zinc-blende aluminium arsenide (space group F-43m), -1.6% (110) biaxial strain | GFN1-xTB (tight binding) | elastic strain energy 4.152 meV/atom | mean in-plane normal stress in the tension-positive convention -1.899 GPa